{"formula": "Na4BaAs2", "sg": "R-3m, #166", "xc": "HSE12", "calculated band gap [eV]": 1.38}
{"formula": "Sr2Cu2CdO2Se2", "sg": "I4/mmm", "case": "on the lattice of Sr2Cu2ZnO2Se2", "xc": "GAM", "calculated band gap [eV]": 0.00}
{"formula": "Co2PtGeSi2", "sg": "P4/mmm, #123", "case": "same cell size and shape as Co2NiGeSi2", "xc": "r2SCAN", "calculated band gap [eV]": 0.00}
{"formula": "Ca2TeSe2", "sg": "I4/mmm, #139", "case": "same cell size and shape as Ba2TeSe2", "xc": "WC", "calculated band gap [eV]": 0.31}